With r2SCAN+rVV10, we obtain for Ca₃AtI₅ (R3) (remark: doubtful: it includes the strain energy of another functional's geometry) a CaAt₂–CaI₂ mixing energy (P3̄m1 endmembers as reference) of 0.717 meV per atom.